When trigonal Ge6Si5C in P3m1 is calculated with rSCAN (remark: doubtful: the cell isn't fully relaxed), the density of states N(E) averaged over approximately EF ± 0.4 eV is 0.073 states/eV per atom.
When hexagonal CaTiCo10 in P6/mmm is calculated with rev-vdW-DF2 (remark: doubtful), the density of states N(E) averaged over approximately EF ± 0.4 eV is 1.431 states/eV per atom, the degree of spin polarisation around EF is -61.43 % and the largest atomic spin magnetic moment is 1.544 μ_B.
When alpha-Ti3C2Si is calculated with r2SCAN, the density of states N(E) averaged over approximately EF ± 0.4 eV is 0.301 states/eV per atom.
We ran LDA on monoclinic CrPdOSe in Pm and found that its density of states N(E) averaged over approximately EF ± 0.4 eV is 0.650 states/eV per atom and its largest atomic spin magnetic moment is 1.716 μ_B.
We ran PBEsol on tetragonal TaSi5Ge6 in P-4m2 and found that its density of states N(E) averaged over approximately EF ± 0.4 eV is 0.326 states/eV per atom.
When rhombohedral Nb3SnS8 in R3m is calculated with TPSS, the density of states N(E) averaged over approximately EF ± 0.4 eV is 0.513 states/eV per atom.
We ran WC on tetragonal Ru4Pt2NiAl7 in P4mm (ε_[110] = -0.8%, uniaxial) and found that its density of states N(E) averaged over approximately EF ± 0.4 eV is 0.447 states/eV per atom.
When LiPdGaCl6 in P-31c is calculated with LDA, the density of states N(E) averaged over approximately EF ± 0.4 eV is 0.499 states/eV per atom.
We ran PBEsol on rhombohedral H3Cu2O3I in R-3m and found that its density of states N(E) averaged over approximately EF ± 0.4 eV is 0.506 states/eV per atom, its degree of spin polarisation around EF is -17.00 % and its largest atomic spin magnetic moment is 0.549 μ_B.
When orthorhombic La3Ru8B6 in Fmmm (+1.8% [100]/[001] shear strain) is calculated with r2SCAN, the density of states N(E) averaged over approximately EF ± 0.4 eV is 0.639 states/eV per atom, the E_strained − E_unstrained is 0.732 meV/atom and the shear stress is 1.280 GPa.
When orthorhombic Mo2VReS8 in Pmm2 (biaxial ε∥ = -2.4%, (010) plane) is calculated with LDA, the density of states N(E) averaged over approximately EF ± 0.4 eV is 0.389 states/eV per atom.
We ran revTPSS on hexagonal ZrNi6Si6 in P6/mmm and found that its density of states N(E) averaged over approximately EF ± 0.4 eV is 0.562 states/eV per atom.
We ran PBE on hexagonal HfNb5N6 in P-6m2 and found that its density of states N(E) averaged over approximately EF ± 0.4 eV is 0.247 states/eV per atom.
We ran optB88-vdW on trigonal Nb2Mo2SSe7 in P3m1 (biaxial ε∥ = -0.5%, (0001) plane) and found that its density of states N(E) averaged over approximately EF ± 0.4 eV is 0.388 states/eV per atom.
We ran r²SCAN+rVV10 on monoclinic TaMo3S7Te in Cm (biaxial ε∥ = -1%, (100) plane) (remark: doubtful) and found that its density of states N(E) averaged over approximately EF ± 0.4 eV is 0.245 states/eV per atom.
When trigonal CaCdCo5Zn5 in P3m1 is calculated with PBEsol, the density of states N(E) averaged over approximately EF ± 0.4 eV is 0.912 states/eV per atom, the degree of spin polarisation around EF is -55.12 % and the largest atomic spin magnetic moment is 1.495 μ_B.
We ran PBE on orthorhombic HfW3S4O4 in Cmmm and found that its density of states N(E) averaged over approximately EF ± 0.4 eV is 0.403 states/eV per atom.
When TaVNbCN2 in Amm2 is calculated with r2SCAN, the density of states N(E) averaged over approximately EF ± 0.4 eV is 0.289 states/eV per atom.
When hexagonal KFe2Hg9 in P6/mmm is calculated with LDA, the density of states N(E) averaged over approximately EF ± 0.4 eV is 0.855 states/eV per atom, the degree of spin polarisation around EF is -58.76 % and the largest atomic spin magnetic moment is 2.749 μ_B.
When ZrTi3Si8 in Amm2 (+1.6% uniaxial strain along [010], other dimensions held) is calculated with PBEsol, the density of states N(E) averaged over approximately EF ± 0.4 eV is 0.299 states/eV per atom, the E_strained − E_unstrained is 3.007 meV/atom and the uniaxial stress (tension positive) is 4.205 GPa.
We ran SCAN on tetragonal HfZr2NbO8 in P-4m2 (ε_[100] = +3%, uniaxial) (remark: doubtful) and found that its density of states N(E) averaged over approximately EF ± 0.4 eV is 0.250 states/eV per atom.
We ran WC on TiMo3Fe8 in P3m1 (-1.5% uniaxial strain along [0001]) and found that its density of states N(E) averaged over approximately EF ± 0.4 eV is 1.359 states/eV per atom.
When rhombohedral cobalt aluminide in R-3m ((10-11)-layered antiferromagnetic order) is calculated with LDA, the density of states N(E) averaged over approximately EF ± 0.4 eV is 1.114 states/eV per atom and the largest atomic spin magnetic moment is 0.000 μ_B.
We ran rSCAN on trigonal TaWCrC in P-3m1 (P-3m1-ordered, unlike-pair fraction 0%) and found that its density of states N(E) averaged over approximately EF ± 0.4 eV is 0.718 states/eV per atom.
When trigonal HfZrCr4N6 in P3m1 (constrained to the HfZrTi4N6 lattice) is calculated with RPBE (remark: doubtful), the density of states N(E) averaged over approximately EF ± 0.4 eV is 0.837 states/eV per atom.
When monoclinic ordered Ta0.5Nb0.5C in Cm (constrained to the TaNbN2 lattice) is calculated with r2SCAN, the density of states N(E) averaged over approximately EF ± 0.4 eV is 0.298 states/eV per atom.
We ran PBEsol on orthorhombic La-123 in Pmmm (biaxial ε∥ = +1.5%, (001) plane) (remark: doubtful) and found that its density of states N(E) averaged over approximately EF ± 0.4 eV is 0.432 states/eV per atom.
We ran LDA on tetragonal iron in I4/mmm (biaxial ε∥ = +2%, (001) plane) and found that its density of states N(E) averaged over approximately EF ± 0.4 eV is 1.536 states/eV per atom and its largest atomic spin magnetic moment is 1.288 μ_B. As measured, unstrained Fe (fcc, Fm-3m) has an ordered moment of 0.7 μB (for Fe, metastable fcc phase).
We ran PBE on orthorhombic Au2Pd2SnSb in Pmm2 (constrained to the Au2In2SnSb lattice) and found that its density of states N(E) averaged over approximately EF ± 0.4 eV is 0.553 states/eV per atom.
We ran PBE+D3(BJ) on monoclinic CoZnAsCl in Cm (remark: not the ground state; doubtful) and found that its density of states N(E) averaged over approximately EF ± 0.4 eV is 0.594 states/eV per atom.
When RuMnO4 in Pmmm (-2% biaxial strain in the (001) plane) is calculated with PBEsol, the density of states N(E) averaged over approximately EF ± 0.4 eV is 0.533 states/eV per atom, the degree of spin polarisation around EF is -0.57 %, the largest atomic spin magnetic moment is 2.435 μ_B, the E_strained − E_unstrained is 16.18 meV/atom and the mean in-plane normal stress in the tension-positive convention is -12.85 GPa.
When TaSn4S10 in P-3m1 (+1.6% uniaxial strain along [1-100], other dimensions held) is calculated with r2SCAN, the density of states N(E) averaged over approximately EF ± 0.4 eV is 0.170 states/eV per atom.